[GGA-PBE] half-Heusler zirconium nickel tin, (110) facet, 10.7 Å thick layer (remark: doubtful: it includes the strain energy of another functional's geometry): surface energy = 1.9 J/m²
[MACE-MPA-0 (machine-learned potential)] Ni2AuSn in Cmcm, No. 63, (001) facet, 6.4 Å thick layer: surface energy = 1.0 J/m²
[MACE-MPA-0 (machine-learned potential)] rock-salt barium monoxide in Fm-3m, No. 225, (110) facet, 7.8 Å thick layer: surface energy = 0.6 J/m²
[PBE+D3(BJ)] ordered Mg0.75Zn0.25S in P-6m2, No. 187, (11-20) facet, 10.6 Å thick layer (remark: doubtful: it includes the strain energy of another functional's geometry): surface energy = 0.7 J/m²
[optB88-vdW] alpha-iron, (110) facet, 10.0 Å thick layer (remark: doubtful: it includes the strain energy of another functional's geometry): surface energy = 2.8 J/m² [measured: Fe (Im-3m): mean surface energy 2 J/m²]
[GGA-PBEsol] nickel monosilicide in Pmmn, No. 59, (010) facet, 6.5 Å thick layer: surface energy = 1.9 J/m²
[r2SCAN+rVV10] PbSbO2Cl in Cmcm, No. 63, (100) facet, 11.4 Å thick layer (remark: doubtful: it includes the strain energy of another functional's geometry): surface energy = 0.7 J/m²
[GGA-PBEsol] SrZnNF in P4/nmm, (100) surface, 3.7 Å film: surface energy = 0.7 J/m²
[PET-OMat-S (machine-learned potential)] MnFePdNi in Pmm2, No. 25, (110) facet, 8.5 Å thick layer: surface energy = 1.6 J/m²
[r²SCAN] Mg2Ge3O8 in C2/m, No. 12, (100) facet, 14.6 Å thick layer: surface energy = 0.9 J/m²
[LDA] pyrite-type copper diselenide, (001) facet, 12.1 Å thick layer (remark: doubtful: it includes the strain energy of another functional's geometry): surface energy = 0.4 J/m²
[AM05] ordered InTe0.5Se0.5 in P4/mmm, No. 123, (110) facet, 9.2 Å thick layer (remark: doubtful: it includes the strain energy of another functional's geometry): surface energy = 0.2 J/m²
[GGA-PBEsol] Ga2Al3NP4 in Cm, No. 8, (010) facet, 7.4 Å thick layer: surface energy = 0.9 J/m²
[PBE+D2] δ-Al3Ni2 in P-3m1, (0001) surface, 14.7 Å film (remark: doubtful: it includes the strain energy of another functional's geometry): surface energy = 2.1 J/m²
[PET-MAD-S 1.6 (machine-learned potential)] cubic boron arsenide in F-43m, No. 216, (110) facet, 15.3 Å thick layer: surface energy = 1.6 J/m²
[GGA-PBEsol] AgAlTe2 in I-42d, (110) surface, 6.6 Å film (remark: doubtful: it includes the strain energy of another functional's geometry): surface energy = 0.3 J/m²
[GGA-PBEsol] molybdenum phosphide in P-6m2, No. 187, (11-20) facet, 6.4 Å thick layer: surface energy = 2.7 J/m²
[WC] CoNiGeSi in Pmm2, No. 25, (110) facet, 8.9 Å thick layer (remark: doubtful: it includes the strain energy of another functional's geometry): surface energy = 1.2 J/m²
[PET-OMat-S (machine-learned potential)] Ti3CN2 in P-3m1, No. 164, (10-10) facet, 5.2 Å thick layer: surface energy = 3.0 J/m²
[GGA-PBEsol] niobium tetratelluride in P4/mcc, No. 124, (110) facet, 9.2 Å thick layer: surface energy = 0.2 J/m²
[GGA-PBEsol] cobalt monogermanide in Pm-3m, No. 221, (110) facet, 10.2 Å thick layer: surface energy = 0.8 J/m²
[LAK] rutile-type silicon dioxide, (100) facet, 6.3 Å thick layer (remark: doubtful: it includes the strain energy of another functional's geometry): surface energy = 1.3 J/m² [measured: SiO2 (phase not stated): mean surface energy 0.287 J/m²]
[r2SCAN+D3(BJ)] Li9Al4 in C2/m, No. 12, (001) facet, 5.2 Å thick layer (remark: doubtful: it includes the strain energy of another functional's geometry): surface energy = 0.7 J/m²
[PET-OMat-S (machine-learned potential)] ScAg2Al in Fm-3m, No. 225, (110) facet, 6.9 Å thick layer: surface energy = 1.1 J/m²
[PET-OMAD-S (machine-learned potential)] AlN in F-43m, (110) surface, 10.8 Å film: surface energy = 2.4 J/m²
[LAK] FeTeS in Pmn21, No. 31, (100) facet, 5.4 Å thick layer (remark: doubtful: it includes the strain energy of another functional's geometry): surface energy = 1.0 J/m²
[r²SCAN] MoCo2B4 in Immm, No. 71, (001) facet, 12.4 Å thick layer: surface energy = 2.5 J/m²
[PET-OMAD-S (machine-learned potential)] Pd2GeSi in Pmn21, (100) surface, 3.5 Å film: surface energy = 1.3 J/m²
[vdW-DF2] K2HCl in R-3m, No. 166, (11-20) facet, 4.3 Å thick layer (remark: doubtful: it includes the strain energy of another functional's geometry): surface energy = 0.3 J/m²
[GGA-PBEsol] RbNaClI in P4mm, (110) surface, 12.9 Å film (remark: doubtful: it includes the strain energy of another functional's geometry): surface energy = 0.1 J/m²
[revTPSS] cotunnite-type lead(II) fluoride, (010) facet, 7.7 Å thick layer (remark: doubtful: it includes the strain energy of another functional's geometry): surface energy = 0.2 J/m²
[GGA-PBE] CoPtNi in P3m1, No. 156, (11-20) facet, 4.0 Å thick layer: surface energy = 2.0 J/m²